Computed values

Q: What does PBEsol give for TlAgGeF6 in #149 (-4.5% biaxial strain parallel to (0001)) (remark: without LO-TO splitting)?
A: The top zone-centre optical mode is 572 cm^-1.